Computed values

Q: What does r2SCAN give for FeMn₂PtNi₄ [Pmmm] (remark: not the ground state)?
A: The compression modulus is 186 GPa.

Q: What does MACE-MPA-0 (machine-learned potential) give for Hf₄Ru₅Ga [P4/mmm] (remark: without LO-TO splitting)?
A: The highest Γ-point phonon frequency is 218 cm-1.

Q: What does PBEsol give for BaSn₂Te₃ [P-3m1]?
A: The average electron effective mass is 0.22 m0.

Q: What does rev-vdW-DF2 give for Ru₃Te₄ [R-3m]?
A: The D(E) averaged from about 0.2 eV below to about 0.2 eV above E_F is 0.789 states/eV per atom.

Q: What does WC give for La₃ZnN [P4/mmm]?
A: The average volume per atom is 23.6 Å³/atom.

Task: estimate the r2SCAN result for Mn₂Pd₃Al [P4mm] (alternating spin-up and spin-down (110) planes).
Answer: net magnetic moment μ 0.00 Bohr magnetons per atom

Task: estimate the LDA result for MnOs₆Ga [P-6m2].
Answer: D(E) averaged from about 0.2 eV below to about 0.2 eV above E_F 1.020 states/eV per atom, Voigt–Reuss–Hill shear modulus 152.3 GPa, E_VRH 403.0 GPa, c11 582.9 GPa, c12 281.7 GPa and c13 251.5 GPa

Q: What does rev-vdW-DF2 give for MnFeSe₂ [P-4m2] (under uniaxial strain of +3% in the [001] direction)?
A: The D(E) averaged from about 0.2 eV below to about 0.2 eV above E_F is 0.833 states/eV per atom, the mean Fermi speed is 2.439 10⁵ m/s, the spin polarisation near the Fermi level is 8.82 %, the largest local magnetic moment (spin contribution) is 1.769 Bohr magnetons, the energy difference ΔE with respect to the unstrained lattice is 1.689 meV atom⁻¹ and the axial stress under uniaxial loading (tensile positive) is 1.040 GPa.

Task: estimate the HSE06 result for Pb₂Cd₄Se₃Te₃ [Cm] (under 3 GPa pressure).
Answer: calculated minimum direct energy gap 1.746 eV and harmonic mean of the directional hole effective masses 0.640 m0

Task: estimate the PET-OMat-S (machine-learned potential) result for RuIrCo [Pmm2].
Answer: average volume per atom 13.1 Å³/atom

Task: estimate the MACE-MPA-0 (machine-learned potential) result for MnFe₂PtCo₂ [P4mm].
Answer: average volume per atom 12.6 Å³/atom

Q: What does LDA give for Ir₈Li₃ZnGe₄ [I4/mmm] (with the lattice vectors of Co₈Li₃ZnGe₄)?
A: The D(E) averaged from about 0.4 eV below to about 0.4 eV above E_F is 0.180 states/eV per atom.